Simulation summary

Calculations on a Hᵢ[0] center in Al₆As₄SbP (space group C222) (24-atom cell) with r²SCAN yield a maximum host-atom displacement Δr_max of 0.419 Å.